First-principles data

With ωB97M-V without VV10//ωB97X-D3(BJ), we obtain for gaseous SnCl3I (name: trichloroiodotin) (remark: not checked against measurements) an orientationally averaged static electronic polarizability of 17.0 Å³.

Calculations on gaseous AlMe3(OH2) (name: aquatrimethylaluminium) with ωB97M-V without VV10//ωB97X-D3(BJ) (remark: not checked against measurements) yield an orientationally averaged static electronic polarizability of 11.2 Å³.

Calculations on gaseous TeH (name: tellurium monohydride) with ωB97M-V without VV10//ωB97X-D3(BJ) (remark: not checked against measurements) yield an orientationally averaged static electronic polarizability of 6.15 Å³.

Calculations on gaseous AlMe(O2CH) (name: (formato)(methyl)aluminium) with ωB97M-V without VV10//ωB97X-D3(BJ) (remark: not checked against measurements) yield an orientationally averaged static electronic polarizability of 9.89 Å³.

Calculations on gaseous BOF2 (name: difluorooxoboron) with ωB97M-V without VV10//ωB97X-D3(BJ) (remark: not checked against measurements) yield an orientationally averaged static electronic polarizability of 2.76 Å³.

Calculations on gaseous RhH(PF3)4 (name: hydridotetrakis(trifluorophosphine)rhodium) with ωB97M-V without VV10//ωB97X-D3(BJ) (remark: not checked against measurements) yield an orientationally averaged static electronic polarizability of 19.3 Å³.

Calculations on gaseous CHFBr (name: bromofluoromethyl radical) with ωB97M-V without VV10//ωB97X-D3(BJ) (remark: not checked against measurements) yield an orientationally averaged static electronic polarizability of 5.46 Å³.

With ωB97M-V without VV10//ωB97X-D3(BJ), we obtain for gaseous WO(NMe2)2 (name: bis(dimethylamido)oxotungsten) (remark: not checked against measurements) an orientationally averaged static electronic polarizability of 18.3 Å³.

With ωB97M-V without VV10//ωB97X-D3(BJ), we obtain for gaseous TiH3Cl (name: chlorotrihydridotitanium) (remark: not checked against measurements) an orientationally averaged static electronic polarizability of 8.55 Å³.

Calculations on gaseous [LiCl]2 (name: lithium chloride dimer) with ωB97M-V without VV10//ωB97X-D3(BJ) (remark: not checked against measurements) yield an orientationally averaged static electronic polarizability of 7.06 Å³.

Calculations on gaseous Ir(acac)(cod) (name: (acetylacetonato)(1,5-cyclooctadiene)iridium) with ωB97M-V without VV10//ωB97X-D3(BJ) (remark: not checked against measurements) yield an orientationally averaged static electronic polarizability of 29.2 Å³.

With ωB97M-V without VV10//ωB97X-D3(BJ), we obtain for gaseous BMe3 (name: trimethylborane) (remark: not checked against measurements) an orientationally averaged static electronic polarizability of 8.11 Å³.

With ωB97M-V without VV10//ωB97X-D3(BJ), we obtain for gaseous WOBr4 (name: tetrabromooxotungsten) (remark: not checked against measurements) an orientationally averaged static electronic polarizability of 20.6 Å³.

With ωB97M-V without VV10//ωB97X-D3(BJ), we obtain for gaseous Mg(NMe2) (name: (dimethylamido)magnesium) (remark: not checked against measurements) an orientationally averaged static electronic polarizability of 13.3 Å³.

Calculations on gaseous BMe2(NMe3) (name: dimethyl(trimethylamine)boron) with ωB97M-V without VV10//ωB97X-D3(BJ) (remark: not checked against measurements) yield an orientationally averaged static electronic polarizability of 15.2 Å³.

With ωB97M-V without VV10//ωB97X-D3(BJ), we obtain for gaseous SnH2(NH3) (name: amminedihydridotin) (remark: not checked against measurements) an orientationally averaged static electronic polarizability of 9.84 Å³.